Calculated properties

We ran HSE06 on r2SCAN+rVV10 geometries on polar orthorhombic (Pca21) Hf0.5Zr0.5O2 with V on 12.5% of the cation sites and compensating vacancies on 3.12% of the cation sites (stress-free, one quasi-random Zr14Hf13V4O64 cell, uniform polarization reversal with oxygen crossing the cation planes, through Pbcm) (remark: not checked against measurements) and found that its switching barrier is 167.4 meV per formula unit. When the dissociative attachment of a free electron to GeH2 (gas phase, products GeH⁻ and H) is calculated with r2SCAN-D4//ωB97X-D3(BJ) (remark: not checked against measurements), the thermochemical threshold energy at 0 K is 1.50 eV. When the reaction Ir(CH2CCH2)(CO)3* → Ir(CO)3* + CH2CCH2* on Si-terminated IrSi(011) (axes b < a < c) is calculated with optB88-vdW//rev-vdW-DF2 (remark: the same calculation in rev-vdW-DF2 missed its lab check), the activation barrier from the adsorbed reactant is 0.64 eV. When Sc-doped wurtzite AlN with Sc on 8.33% of cation sites ((0001) film at 0% biaxial strain, one quasi-random Al44Sc4N48 cell) is calculated with r2SCAN+rVV10, the mean Born effective charge of Al (perpendicular to c) is 2.55 e, the mean Born effective charge of Al (along c) is 2.71 e, the mean Born effective charge of Sc (perpendicular to c) is 2.94 e, the mean Born effective charge of Sc (along c) is 3.16 e, the mean Born effective charge of N (perpendicular to c) is -2.59 e and the mean Born effective charge of N (along c) is -2.74 e. When a N–F defect pair (NO–FO) in rutile SnO2 (in its lowest form at each charge) is calculated with DFT-HSE06 (remark: the supercell may bias an open shell's anisotropy; not checked against measurements), the change in formation energy at a hydrostatic volume change of -1.5% (charge +1, Fermi level at the valence band top) is 72 meV, the change in formation energy at a hydrostatic volume change of +1.5% (charge +1, Fermi level at the valence band top) is -72 meV, the change in formation energy at -2% biaxial strain in the (001) plane (charge +1, Fermi level at the valence band top) is 78 meV, the change in formation energy at +2% biaxial strain in the (001) plane (charge +1, Fermi level at the valence band top) is -91 meV, the change in formation energy at -1% strain under uniaxial stress along [100] (charge +1, Fermi level at the valence band top) is 6 meV and the change in formation energy at +1% strain under uniaxial stress along [100] (charge +1, Fermi level at the valence band top) is -13 meV. When H_i point defect near the interface of a-HfO2 on a-SiO2 (4.0 Å into the amorphous HfO2 from interface 2, bonded to 1 O at charge +1, bonded to 3 Hf at charge -1) is calculated with DFT-HSE06 (remark: one site in one model; a metastable level; the H stays a proton, with its electrons on the stack's own atoms; not converged with the cell's size; this method missed its lab check; includes rebonding), the vertical level above valence band of amorphous HfO2 (charge 0 to +1) is 3.43 eV, the relaxation energy after the vertical transition (charge 0 to +1) is 1.58 eV and the mass-weighted displacement ΔQ between the charge states (+1/0) is 7.4 amu^½ Å. When a Ga atom (bonded to 4 O at 1.83 to 1.89 Å) (the 2nd highest in coupling of 3 such) in amorphous oxide of In and Ga in the atomic ratio 1:5 (defect-free, quenched sample 1) is calculated with HSE06 on r2SCAN geometries (remark: such values missed their lab check; a learned potential made the glass), the quadrupole coupling C_Q of ⁷¹Ga is 9.3 MHz. We ran transition-state theory on ωB97M-V//PBE0-D3(BJ) on the gas-phase reaction Ga(OtBu)3 + H2S → Ga(OtBu)2(SH) + tBuOH (remark: not checked against measurements; the reactants first form a complex; the barrier from the reactants' complex may be much higher) and found that its log10 of the rate per molecule in s⁻¹ under 100 Pa of the co-reactant (200 °C) is 4.0, its log10 of the rate per molecule in s⁻¹ under 100 Pa of the co-reactant (300 °C) is 3.7 and its log10 of the rate per molecule in s⁻¹ under 100 Pa of the co-reactant (400 °C) is 3.5. We ran r2SCAN with half a core hole on an O atom (neighbours Ga at 1.87 Å (which has 4 O), Ga at 1.96 Å (5 O), Ga at 2.02 Å (6 O), In at 2.21 Å (6 O)) in amorphous InGaZnO4 (defect-free, quenched sample 4, 1 eV broadening, energy scale calibrated to ZnO's measured peak) (remark: not checked against measurements; a learned potential made the glass) and found that its peak cross-section of the O K-edge absorption (1st of 3 peaks) is 1.03 Mb, its peak cross-section of the O K-edge absorption (2nd of 3 peaks) is 1.04 Mb and its peak cross-section of the O K-edge absorption (3rd of 3 peaks) is 0.45 Mb. When Si-C bond breaking by aqueous F⁻ etchant on SiC or SiCO (both represented by the Si(OH)3-CH2SiH3 cluster) (1 further explicit water, etchant at 1 mol/L, associative path) is calculated with PBE0-D3(BJ)/SMD//B3LYP-D4 (remark: this method missed its lab check; the change with temperature is unreliable; B3LYP-D4 and ωB97M-V disagree, so the saddle may be misplaced; with so few waters the separated reactants lie too high, so the etchant seems too reactive), the log10 of the Eyring rate per bond in s⁻¹ (80 °C, 1 mol/L of etchant) is -3.0. We ran DFT-r2SCAN on substitutional N on the O site in amorphous In-Zn-O (In:Zn = 2:1) (at an O site originally bonded to Zn at 1.87 Å, In at 2.04 Å, Zn at 2.05 Å) (remark: a learned potential made the glass; not checked against measurements, and a related check on crystals missed; the RPA puts such levels lower in energy; one site in one model; in a larger cell the conduction band may take its electrons) and found that its transition level below conduction band (+1/-1) is 0.05 eV. When the wet-etch step in which aqueous HF2⁻ breaks the Si-O bond of the SiO2 cluster model SiF3-OSi(OH)2F (3 further explicit waters, etchant at 1 mol/L, associative path) is calculated with PBE0-D3(BJ)/SMD//B3LYP-D4 (remark: this method missed its lab check), the Gibbs energy of the reactant complex relative to the separated reactants (25 °C) is -4.2 kJ/mol, the Gibbs energy of the first transition state relative to the separated reactants (Si-F forms and H transfer, 25 °C) is 6.3 kJ/mol, the Gibbs energy of the first intermediate relative to the separated reactants (adduct, 25 °C) is -36.6 kJ/mol, the Gibbs energy of the second transition state relative to the separated reactants (Si-F forms and H transfer, 25 °C) is -7.3 kJ/mol, the Gibbs energy of the second intermediate relative to the separated reactants (adduct, 25 °C) is -33.9 kJ/mol and the Gibbs energy of the third intermediate relative to the separated reactants (adduct, 25 °C) is -40.3 kJ/mol. When a substrate-free layer, 0.68 nm thick, parallel to the (110) plane of MoSi2 in I4/mmm, no. 139 (3 atomic layers, with 5.6 N atoms/nm² adsorbed in an ordered layer on the top face, 300 K, current along [1-10]) is calculated with DFT-r2SCAN (remark: not checked against measurements), the ballistic conductance per width is 3.34 G₀/nm, the ballistic conductance per cross-sectional area is 0.381 ×10¹⁵ S/m², the ratio to the bulk's ballistic conductance per area is 3.39, the ratio to the bulk's conductivity (at the same constant relaxation time) is 2.32 and the ratio to the clean film's ballistic conductance (along the same crystal direction) is 0.584. When a vacancy–Zn defect pair (VN–ZnGa) in wurtzite GaN in P6_3mc, no. 186 (charge +2) is calculated with DFT-r2SCAN (remark: such values missed their lab check), the initial-state N 1s binding-energy shift from the perfect crystal (mean over 3 atoms 2.4 Å from the defect's centre) is 0.43 eV, the initial-state N 1s binding-energy shift from the perfect crystal (mean over 3 atoms 3.4 Å from the defect's centre) is 1.08 eV, the initial-state N 1s binding-energy shift from the perfect crystal (mean over 2 atoms 3.9 Å from the defect's centre) is 1.05 eV and the initial-state N 1s binding-energy shift from the perfect crystal (mean over 2 atoms 4.2 Å from the defect's centre) is 1.10 eV. We ran r2SCAN+rVV10//rev-vdW-DF2 on Al(CH3)3(a) → Al(CH3)2(a) + CH3(a) on aluminum-precovered ruthenium (0001) at 13.8 Al nm⁻² (1.02 nm² cell) (remark: the same calculation in rev-vdW-DF2 missed its lab check on clean surfaces' barriers; an adsorbed state may be short-lived; the surface itself rearranges; the top lies below the separated reactants or products) and found that its activation barrier from the adsorbed reactant is -0.10 eV. When a C atom (in C8H10O2Ru; bonded to 3 C and Ru; one of 2 alike) of the adsorbed product of the step Ru(dmbd)(CO)3 → Ru(dmbd)(CO)2* + CO* (dmbd = 2,3-dimethylbutadiene) on bare (0001)-oriented cobalt surface (coverage 1.19 per nm²) is calculated with RPBE ΔSCF on r2SCAN+rVV10 geometries (remark: not checked against measurements; the product may have lower forms; a charge-transfer final state, so the main line may lie higher), the core-level C 1s binding-energy shift (relative to C bonded to 3 C and Ru in gaseous Ru(dmbd)(CO)3, after adding the adsorbate-free surface's work function) is -1.50 eV. We ran r2SCAN-D4//ωB97X-D3(BJ) on the insertion NbF5(g) + SiF2(g) → Nb(SiF3)F4(g) (remark: the same calculation in ωB97M-V missed its lab check on transition metals' reaction enthalpies) and found that its reaction enthalpy at 298 K is -121.3 kJ/mol. We ran DFT-r2SCAN on the 12 In atoms in amorphous oxide of In and Zn in the atomic ratio 1:5 (defect-free, quenched sample 1) (remark: not checked against measurements; a learned potential made the glass) and found that its standard deviation over atoms of the initial-state In 1s shift is 0.18 eV, its lowest initial-state In 1s binding-energy shift (relative to their mean) is -0.31 eV and its highest initial-state In 1s binding-energy shift (relative to their mean) is 0.21 eV. We ran r2SCAN ΔSCF on r2SCAN+rVV10 geometries on a surface Ti atom (bonded to H and 5 N; 0.1 Å above the adsorbate-free surface's top heavy atom) beside reacted HCl (split into Cl (on Ti) and H (on Ti)) on pristine TiN (100) facet (coverage 0.86 per nm²) (remark: its lab check passed, but had no case like this; other products may be lower) and found that its core-level Ti 2p3/2 binding-energy shift (relative to the substrate's own line) is 0.30 eV, its initial-state part of the Ti 2p3/2 shift (relative to the substrate's own line) is 0.21 eV and its final-state (screening) part of the Ti 2p3/2 shift (relative to the substrate's own line) is 0.09 eV. We ran r2SCAN+rVV10 on r2SCAN geometries on interstitial Al in amorphous SiOCN containing 11% H (charge 0, mean over cells' lowest sites) (remark: not checked against measurements; the glass is a bond-switching model) and found that its solution energy (against bulk Al) is 0.76 eV and its solution energy (against a free Al atom) is -2.98 eV. When Ir on Hf's site in monoclinic HfO2 in P21/c (net spin 1 μB at charge -2 and 0 μB at charge -3) is calculated with DFT-HSE06 (remark: one charge is never the lowest (negative U)), the transition level above valence band (-2/-3) is 4.10 eV and the transition level below conduction band (-2/-3) is 1.62 eV. We ran HISS on a vacancy–Bi defect pair (VSi–BiSi) in diamond cubic Si in Fd-3m, no. 227 (net spin 2 μB at charge +1 and 1 μB at charge 0) (remark: the spin is unsure; may be a broken-symmetry spin state; from an extrapolated curve; such barriers missed their lab check, and real ones can be far lower) and found that its classical capture barrier from the configuration-coordinate curves (hole capture at charge 0) is 0.08 eV. When gaseous Ir(Me-amd)(CO)2⁻ (doublet, anion of: dicarbonyl(N,N'-dimethylacetamidinato)iridium) is calculated with ωB97X-D3(BJ), the Hirshfeld charge on the Ir atom is -0.05 e, the Hirshfeld charge on the N,N'-dimethylacetamidinato ligand is -0.37 e, the Hirshfeld charge on each carbonyl ligand is -0.29 e, the Hirshfeld spin population on the Ir atom is 0.33, the Hirshfeld spin population on the N,N'-dimethylacetamidinato ligand is 0.15 and the Hirshfeld spin population on each carbonyl ligand is 0.26. When the In vacancy (VIn) in cubic InP in F-43m, no. 216 (charge -2, spin 1/2, about C3v symmetry, nucleus: In with 4 P at 2.51 to 2.59 Å, 4.9 Å from the atom with the most spin, mean of 6 alike) is calculated with PBEsol on HSE06 geometries, the net spin on the atom (in its Voronoi cell) is 0.000 electrons.